Computed values

cubic inverse perovskite Ca3GeO | mTASK | strong-absorption edge at α = 10 × 10⁴ cm⁻¹: 1.661 eV | optical reflectivity at a wavelength of 589 nm: 28.79 % | index of refraction at 589 nm: 3.081 | 589 nm extinction coefficient: 0.807 | index of refraction at 193 nm: 0.980 | 193 nm extinction coefficient: 1.820
orthorhombic Br4 Cd1 Na2 in No. 65, -2.25% uniaxial strain along [001], other dimensions held | Hartree-Fock | strong-absorption edge at α = 10 × 10⁴ cm⁻¹: 11.51 eV | optical reflectivity at a wavelength of 589 nm: 4.103 % | index of refraction at 589 nm: 1.508 | 589 nm extinction coefficient: 0.000 | index of refraction at 193 nm: 1.576 | 193 nm extinction coefficient: 0.000
monoclinic Bi1 Mg1 N4 Sb1 Zn1 in No. 7 | DFT (PBEsol) | strong-absorption edge at α = 10 × 10⁴ cm⁻¹: 1.622 eV | optical reflectivity at a wavelength of 589 nm: 30.97 % | index of refraction at 589 nm: 2.693 | 589 nm extinction coefficient: 1.402 | index of refraction at 193 nm: 2.080 | 193 nm extinction coefficient: 1.667
Hf2ZrS5Se in P3m1 | r²SCAN+rVV10 | strong-absorption edge at α = 10 × 10⁴ cm⁻¹: 2.036 eV | optical reflectivity at a wavelength of 589 nm: 37.35 % | index of refraction at 589 nm: 4.035 | 589 nm extinction coefficient: 0.642 | index of refraction at 193 nm: 2.378 | 193 nm extinction coefficient: 1.850
4H-tin disulfide in No. 186, +2% uniaxial strain along [11-20], other dimensions held | DFT (r2SCAN) | strong-absorption edge at α = 10 × 10⁴ cm⁻¹: 3.035 eV | optical reflectivity at a wavelength of 589 nm: 24.20 % | index of refraction at 589 nm: 2.937 | 589 nm extinction coefficient: 0.018 | index of refraction at 193 nm: 2.455 | 193 nm extinction coefficient: 2.269 [expt.: unstrained SnS2 (CdI2 type, P-3m1): refractive index 2.72 (single crystal, at 2100 nm, in the basal plane, 300 K, reflectivity)]
cubic perovskite potassium niobate, +1% uniaxial strain along [001], other dimensions held | DFT (r2SCAN) | strong-absorption edge at α = 10 × 10⁴ cm⁻¹: 2.794 eV | optical reflectivity at a wavelength of 589 nm: 20.38 % | index of refraction at 589 nm: 2.646 | 589 nm extinction coefficient: 0.000 | index of refraction at 193 nm: 1.620 [expt.: unstrained KNbO3 (Amm2): refractive index 2.23]
trigonal Mg2 Pb1 Se2 Sn1 Te2 in No. 156, -1% biaxial strain in the (0001) plane | TASK | strong-absorption edge at α = 10 × 10⁴ cm⁻¹: 3.050 eV | optical reflectivity at a wavelength of 589 nm: 22.18 % | index of refraction at 589 nm: 2.780 | 589 nm extinction coefficient: 0.000 | index of refraction at 193 nm: 1.042 | 193 nm extinction coefficient: 1.578
chalcopyrite MgSiAs2 in I-42d, -3% biaxial strain in the (100) plane | HLE17 | strong-absorption edge at α = 10 × 10⁴ cm⁻¹: 2.657 eV | optical reflectivity at a wavelength of 589 nm: 28.83 % | index of refraction at 589 nm: 3.319 | 589 nm extinction coefficient: 0.026 | index of refraction at 193 nm: 1.755 | 193 nm extinction coefficient: 2.376
cubic xenon (Xe) in No. 229, at 1 GPa | r²SCAN+D4 | strong-absorption edge at α = 10 × 10⁴ cm⁻¹: 7.783 eV | optical reflectivity at a wavelength of 589 nm: 5.410 % | index of refraction at 589 nm: 1.606 | 589 nm extinction coefficient: 0.000 | index of refraction at 193 nm: 1.876 | 193 nm extinction coefficient: 0.000 [expt.: Xe (solid, Fm-3m) at ambient pressure: refractive index 1.49 (40 K)]
rhombohedral Ge1 O14 Sc4 Si3 in No. 166 | DFT (PBEsol) | strong-absorption edge at α = 10 × 10⁴ cm⁻¹: 4.693 eV | optical reflectivity at a wavelength of 589 nm: 14.28 % | index of refraction at 589 nm: 2.215 | 589 nm extinction coefficient: 0.000 | index of refraction at 193 nm: 2.521 | 193 nm extinction coefficient: 1.158
monoclinic Ag1 Au2 Bi2 Fr1 K2 in No. 12 | DFT (r2SCAN) | strong-absorption edge at α = 10 × 10⁴ cm⁻¹: 1.626 eV | optical reflectivity at a wavelength of 589 nm: 41.89 % | index of refraction at 589 nm: 3.976 | 589 nm extinction coefficient: 1.615 | index of refraction at 193 nm: 1.193 | 193 nm extinction coefficient: 1.323
rhombohedral As1 H1 Sr1 in No. 160 | r²SCAN-L | strong-absorption edge at α = 10 × 10⁴ cm⁻¹: 2.074 eV | optical reflectivity at a wavelength of 589 nm: 29.74 % | index of refraction at 589 nm: 3.311 | 589 nm extinction coefficient: 0.516 | index of refraction at 193 nm: 1.752 | 193 nm extinction coefficient: 1.782
orthorhombic Bi1 S4 Ta1 in No. 52 | DFT (r2SCAN) | strong-absorption edge at α = 10 × 10⁴ cm⁻¹: 1.222 eV | optical reflectivity at a wavelength of 589 nm: 50.15 % | index of refraction at 589 nm: 4.265 | 589 nm extinction coefficient: 2.551 | index of refraction at 193 nm: 1.598 | 193 nm extinction coefficient: 1.697
cubic H6 Ir1 Rb3 in No. 225, at 3 GPa | DFT (PBEsol) | strong-absorption edge at α = 10 × 10⁴ cm⁻¹: 4.442 eV | optical reflectivity at a wavelength of 589 nm: 12.02 % | index of refraction at 589 nm: 2.061 | 589 nm extinction coefficient: 0.000 | index of refraction at 193 nm: 1.957 | 193 nm extinction coefficient: 1.449
CaSnO3 in P4/mbm, on the lattice of CaZrO3 | DFT (PBEsol) | strong-absorption edge at α = 10 × 10⁴ cm⁻¹: 3.401 eV | optical reflectivity at a wavelength of 589 nm: 16.08 % | index of refraction at 589 nm: 2.336 | 589 nm extinction coefficient: 0.071 | index of refraction at 193 nm: 2.300 | 193 nm extinction coefficient: 1.156
tetragonal Ba2 Ge1 O6 Ti1 in No. 123, on the lattice of Ba2ZrGeO6 | DFT (r2SCAN) | strong-absorption edge at α = 10 × 10⁴ cm⁻¹: 2.968 eV | optical reflectivity at a wavelength of 589 nm: 19.28 % | index of refraction at 589 nm: 2.565 | 589 nm extinction coefficient: 0.000 | index of refraction at 193 nm: 2.164 | 193 nm extinction coefficient: 0.613
AlHf2NbO8 in I-4m2 | DFT (PBEsol) | strong-absorption edge at α = 10 × 10⁴ cm⁻¹: 4.146 eV | optical reflectivity at a wavelength of 589 nm: 14.24 % | index of refraction at 589 nm: 2.212 | 589 nm extinction coefficient: 0.000 | index of refraction at 193 nm: 2.598 | 193 nm extinction coefficient: 1.159
hexagonal copper aluminum diselenide (CuAlSe2) in No. 194 | hybrid DFT (HSE06) | strong-absorption edge at α = 10 × 10⁴ cm⁻¹: 3.514 eV | optical reflectivity at a wavelength of 589 nm: 20.39 % | index of refraction at 589 nm: 2.647 | 589 nm extinction coefficient: 0.000 | index of refraction at 193 nm: 2.390 | 193 nm extinction coefficient: 2.011 [expt.: CuAlSe2 (chalcopyrite, I-42d): refractive index 2.6]
CaPbAl2O5 in Cm | MGGAC | strong-absorption edge at α = 10 × 10⁴ cm⁻¹: 3.257 eV | optical reflectivity at a wavelength of 589 nm: 13.84 % | index of refraction at 589 nm: 2.185 | 589 nm extinction coefficient: 0.000 | index of refraction at 193 nm: 2.080 | 193 nm extinction coefficient: 0.935
wolframite-type manganese molybdate, on the lattice of MgMoO4 | DFT (r2SCAN) | strong-absorption edge at α = 10 × 10⁴ cm⁻¹: 1.112 eV | optical reflectivity at a wavelength of 589 nm: 30.63 % | index of refraction at 589 nm: 2.414 | 589 nm extinction coefficient: 1.504 | index of refraction at 193 nm: 1.908 | 193 nm extinction coefficient: 1.363 [expt.: unstrained MnMoO4 (C2/m): refractive index 2.11 (mean index, strongly birefringent)]
monoclinic antimony sulfide (Sb2S3) in No. 11 | rev-vdW-DF2 | strong-absorption edge at α = 10 × 10⁴ cm⁻¹: 1.409 eV | optical reflectivity at a wavelength of 589 nm: 51.32 % | index of refraction at 589 nm: 4.905 | 589 nm extinction coefficient: 2.331 | index of refraction at 193 nm: 1.141 | 193 nm extinction coefficient: 1.810 [expt.: Sb2S3 (amorphous): refractive index 3.148 (at 633 nm, ellipsometry)]
ZnSiP2 in Pna21, -1.5% uniaxial strain along [100] | r²SCANh | strong-absorption edge at α = 10 × 10⁴ cm⁻¹: 3.480 eV | optical reflectivity at a wavelength of 589 nm: 27.50 % | index of refraction at 589 nm: 3.205 | 589 nm extinction coefficient: 0.000 | index of refraction at 193 nm: 2.174 | 193 nm extinction coefficient: 2.814 [expt.: unstrained ZnSiP2 (I-42d): refractive index 3.31 (at 600 nm, in the basal plane, 300 K)]
α-PbO2-type tin dioxide in No. 60 | DSH | strong-absorption edge at α = 10 × 10⁴ cm⁻¹: 5.613 eV | optical reflectivity at a wavelength of 589 nm: 9.271 % | index of refraction at 589 nm: 1.876 | 589 nm extinction coefficient: 0.000 | index of refraction at 193 nm: 2.111 | 193 nm extinction coefficient: 0.280 [expt.: SnO2 (tetragonal, P42/mnm): refractive index 1.997 (293 K)]
4H-zinc sulphide in No. 186, +1% biaxial strain in the (11-20) plane, other dimensions held | hybrid DFT (HSE06) | strong-absorption edge at α = 10 × 10⁴ cm⁻¹: 4.653 eV | optical reflectivity at a wavelength of 589 nm: 15.48 % | index of refraction at 589 nm: 2.298 | 589 nm extinction coefficient: 0.000 | index of refraction at 193 nm: 2.922 | 193 nm extinction coefficient: 1.206 [expt.: unstrained ZnS (zincblende, F-43m): refractive index 2.4 (300 K)]